Compound	System	Method	Remark	Result
bare tetragonal W2N(001), of the β-Mo2N type	reaction Ru(EtCp)2 → C14H17Ru* + H* (by C-H scission, with the H going to the surface's N; Ru(EtCp)2 = bis(ethylcyclopentadienyl)ruthenium), 1.46 nm² cell	RPBE//r2SCAN+rVV10	r2SCAN+rVV10 missed its lab check on barriers; crowded by its periodic images; its electronic state is in doubt; the slab has a lower form	TS energy relative to separated reactants 1.71 eV
wz-CoO(0001) with 5.7 bridging OH nm⁻², as a model of the native oxide on cobalt	reaction O-H* + Ru(EtCp)2 → O-Ru(EtCp)* + EtCpH (Ru(EtCp)2 = bis(ethylcyclopentadienyl)ruthenium) at a full inhibitor layer of 3-hexyne (bound by hexyne + H* → C6H11*; 2.8 per nm²), 1.40 nm² cell, gas at 10 Pa	transition-state theory on rev-vdW-DF2//r2SCAN+rVV10	not checked against measurements; from a constrained structure, not a true saddle; this method nearly closes the oxide's gap; with estimated vibrations	log k (base 10, k in s⁻¹) for the surface reaction from the adsorbed state at 250 °C -51.7
a-HfO$_2$ with a surface OH coverage of 6.7 per nm²	HfCl4 adsorbed on a full inhibitor layer of 1,3-dimethylimidazol-2-ylidene (bound by IMe + H* → C5H9N2*; 0.8 per nm²), 1.19 nm² cell	transition-state theory on optB88-vdW//r2SCAN+rVV10	not checked against measurements; one patch of a glass that a learned potential made; with estimated vibrations	k$_B$ T² d ln k$_{des}$/dT for molecular desorption at 250 °C 3.05 eV; 150 °C rate constant for desorption as the intact molecule, as log10(k/s⁻¹) -18.1; 250 °C rate constant for desorption as the intact molecule, as log10(k/s⁻¹) -11.2; 350 °C rate constant for desorption as the intact molecule, as log10(k/s⁻¹) -6.5
bare TiN(100)	reaction [C6H5N]H* + TiBr4 → [C6H5N]TiBr3* + HBr at a full inhibitor layer of aniline (bound by aniline → C6H6N* + ½ H2; 4.5 per nm²), less one molecule per cell,, 1.78 nm² cell	rev-vdW-DF2//r2SCAN+rVV10	not checked against measurements; from a constrained structure, not a true saddle; the top may be a constrained point on the way into the layer	TS energy relative to separated reactants 0.12 eV
bare Cu(111)	reaction [C6H6N]* + Ta(NMe2)5 → NMe2* + [C6H6N]Ta(NMe2)4 (Ta(NMe2)5 = pentakis(dimethylamido)tantalum) at a full inhibitor layer of aniline (bound by aniline → C6H6N* + ½ H2; 5.4 per nm²), less one molecule per cell,, 1.48 nm² cell	rev-vdW-DF2//r2SCAN+rVV10	not checked against measurements; a surface atom is drawn up, over an unknown barrier; an inhibitor lifts off the surface, over an unknown barrier; from a constrained structure, not a true saddle; the products lie above the transition state	TS energy relative to separated reactants 1.28 eV
amorphous Al2O3 with 7.2 OH per nm²	reaction O-H* + GaCl3 → O-GaCl2* + HCl at a full inhibitor layer of (dimethylamino)trimethylsilane (bound by SiMe3(NMe2) + H* → SiC3H9* + C2H7N; 2.7 per nm²), 1.11 nm² cell, gas at 10 Pa	transition-state theory on HSE06-D3(BJ)//r2SCAN+rVV10	not checked against measurements; one patch of a glass that a learned potential made; the slab has a lower form; with estimated vibrations	log k$_b$ (base 10, backward reaction, s⁻¹) at 250 °C 8.7; E$_a$ for desorption of the gaseous product (Arrhenius, 250 °C) 0.26 eV; log10 k in s⁻¹ for the product desorption step at 250 °C 12.4
a-SiO$_2$ with a surface OH coverage of 4.1 per nm²	reaction O-H* + Ru(tmm)(CO)3 → O-Ru(CO)3(tmm·H)* (Ru(tmm)(CO)3 = tricarbonyl(trimethylenemethane)ruthenium) at a full inhibitor layer of phenylphosphonic acid (bound by PhPO3H2 + OH* → PC6H6O3* + H2O; 3.4 per nm²), 1.45 nm² cell	optB88-vdW//r2SCAN+rVV10	not checked against measurements; a surface atom is drawn up, over an unknown barrier; from a constrained structure, not a true saddle; one patch of a glass that a learned potential made; the slab has a lower form	TS energy relative to separated reactants 4.12 eV; activation barrier relative to the adsorbed state 4.87 eV; ΔE$_{TS}$, inhibited minus uninhibited surface, each at its best site 4.22 eV
bare Ru(0001) surface	bis(hexafluoroacetylacetonato)copper adsorbed on a full inhibitor layer of (dimethylamino)trimethylsilane (bound by SiMe3(NMe2) → SiC5H14N* + ½ H2; 1.9 per nm²), 1.57 nm² cell	r2SCAN+rVV10	not checked against measurements; the adsorbed precursor is ionized, so this holds only at about one per cell	ΔE$_{ads}$ for the molecularly adsorbed state (negative = stable) -1.21 eV
hydroxylated m-ZrO$_2$($\bar{1}$11) with 4.5 × 10¹⁴ bridging OH/cm²	(2,4-dimethylpentadienyl)(ethylcyclopentadienyl)ruthenium adsorbed, 1.33 nm² cell	transition-state theory on optB88-vdW//r2SCAN+rVV10	not checked against measurements	k$_B$ T² d ln k$_{des}$/dT for molecular desorption at 250 °C 1.01 eV; 150 °C rate constant for desorption as the intact molecule, as log10(k/s⁻¹) 6.1; 250 °C rate constant for desorption as the intact molecule, as log10(k/s⁻¹) 8.4; 350 °C rate constant for desorption as the intact molecule, as log10(k/s⁻¹) 10.0; 450 °C rate constant for desorption as the intact molecule, as log10(k/s⁻¹) 11.1
bare W(110) surface	full inhibitor layer of pinacolborane (bound by HBpin → BC6H12O2* + ½ H2), 1.48 nm² cell, 2.7 molecules per nm²	rev-vdW-DF2//r2SCAN+rVV10	r2SCAN+rVV10 missed its lab check on layers' densities and losses	reaction energy per molecule, averaged over the layer -1.20 eV
a-Si$_3$N$_4$ with 4.3 NH$_2$/nm² and 4.3 NH/nm²	bis(cyclopentadienyl)nickel adsorbed, 1.16 nm² cell	optB88-vdW//r2SCAN+rVV10	not checked against measurements; one patch of a glass that a learned potential made; the slab has a lower form	ΔE$_{ads}$ for the molecularly adsorbed state (negative = stable) -0.82 eV
Si(100)-(2×1), with one H on each dimer atom, carrying the product of Si-H* + MoCp2H2 → Si-MoH2(C5H5)* + CpH	reaction MoH2(C5H5)* + H2 → MoH3* + CpH, 1.18 nm² cell	r2SCAN+rVV10	the precursor's own reaction is doubtful	length of the new Mo-H bond in the product 1.67 angstrom
a-Ta$_2$O$_5$ with a surface OH coverage of 4.7 per nm²	reaction O-H* + MoCp2H2 → O-MoH(C5H5)2* + H2 (MoCp2H2 = bis(cyclopentadienyl)dihydridomolybdenum), 1.27 nm² cell	HSE06-D3(BJ)//r2SCAN+rVV10	not checked against measurements; a structure isn't fully relaxed; one patch of a glass that a learned potential made; the slab has a lower form	reaction energy before product desorption, relative to the separated reactants -1.17 eV; energy of the separated products relative to the separated reactants -1.07 eV; byproduct desorption energy, E$_{des}$ 0.09 eV
bare Co(0001) surface	reaction RuCpEt(CO)2 → Ru(C5H5)Et(CO)* + CO* (RuCpEt(CO)2 = dicarbonyl(cyclopentadienyl)(ethyl)ruthenium), 0.84 nm² cell, gas at 10 Pa	transition-state theory on r2SCAN+rVV10	this method missed its lab check on sticking probabilities	log10 of net reaction events per site per second at 150 °C, disregarding competing reactions 4.2; log10 of net reaction events per site per second at 250 °C, disregarding competing reactions 4.2; log10 of net reaction events per site per second at 350 °C, disregarding competing reactions 4.1; log10 of net reaction events per site per second at 450 °C, disregarding competing reactions 4.0
hydroxylated wurtzite ZnO(0001) (5.6 bridging OH/nm²)	reaction [C6H6N]* + Ru(EtCp)2 → EtCp* + [C6H6N]Ru(EtCp) (Ru(EtCp)2 = bis(ethylcyclopentadienyl)ruthenium) at a full inhibitor layer of aniline (bound by aniline + OH* → C6H6N* + H2O; 4.9 per nm²), 1.44 nm² cell	optB88-vdW//r2SCAN+rVV10	not checked against measurements; a surface atom is drawn up, over an unknown barrier; from a constrained structure, not a true saddle; the polar slab has an unscreened field	TS energy relative to separated reactants 4.59 eV; activation barrier relative to the adsorbed state 5.57 eV
uncovered cubic TaN(100) in a distorted form	reaction MoCl5 → MoCl4* + Cl*, 1.54 nm² cell, gas at 10 Pa	transition-state theory on r2SCAN+rVV10	this method missed its lab check on sticking probabilities; from a constrained structure, not a true saddle; the ideal slab's distortion is peculiar to this cell; with estimated vibrations	log k$_b$ (base 10, backward reaction, s⁻¹) at 250 °C 1.7
hydroxylated rutile SnO$_2$(110) (4.7 terminal and 4.7 bridging OH per nm²)	MoCl5 adsorbed, 1.29 nm² cell, gas at 10 Pa	transition-state theory on optB88-vdW//r2SCAN+rVV10	not checked against measurements; includes a surface proton's move; sensitive to the slab's thickness	log10 θ$_{eq}$ of the intact molecule at 250 °C, neglecting reactions 0.0
Si0.5Ge0.5(100), with OH on each dimer's Si and H on its Ge, on alternate sides of the row	reaction O-[C3H9Si]* + Hf(NMe2)4 → O-Hf(NMe2)3* + [C3H9Si]NMe2 (Hf(NMe2)4 = tetrakis(dimethylamido)hafnium) at a full inhibitor layer of (dimethylamino)trimethylsilane (bound by SiMe3(NMe2) + H* → SiC3H9* + C2H7N; 3.3 per nm²), less one molecule per cell,, 1.22 nm² cell, gas at 10 Pa	transition-state theory on ωB97M-V//r2SCAN+rVV10	not checked against measurements; from a constrained structure, not a true saddle; one random arrangement of the alloy; with estimated vibrations	log10 of net reaction events per site per second at 150 °C, disregarding competing reactions -23.4; log10 of net reaction events per site per second at 250 °C, disregarding competing reactions -20.2; log10 of net reaction events per site per second at 350 °C, disregarding competing reactions -18.0
bare Ir(111) surface	reaction HfCl4 → HfCl3* + Cl* at a full inhibitor layer of (dimethylamino)trimethylsilane (bound by SiMe3(NMe2) → SiC5H14N* + ½ H2; 1.9 per nm²), less one molecule per cell,, 1.59 nm² cell, gas at 10 Pa	transition-state theory on rev-vdW-DF2//r2SCAN+rVV10	not checked against measurements; with estimated vibrations	Arrhenius activation energy for reaction from the adsorbed state (250 °C) 0.45 eV; log k (base 10, k in s⁻¹) for the surface reaction from the adsorbed state at 250 °C 8.8; log k$_b$ (base 10, backward reaction, s⁻¹) at 250 °C 11.0; log10 of the gross forward rate per site in s⁻¹ at 250 °C, not corrected for the reverse reaction 4.1
amorphous MoO$_3$ with an OH density of 4.1 nm⁻², as a model of native Mo oxide	tetrakis(dimethylamido)hafnium adsorbed on a full inhibitor layer of butanethiol (bound by BuSH + OH* → C4H9S* + H2O; 4.1 per nm²), 1.46 nm² cell	optB88-vdW//r2SCAN+rVV10	not checked against measurements; one patch of a glass that a learned potential made	ΔE$_{ads}$ for the molecularly adsorbed state (negative = stable) -1.28 eV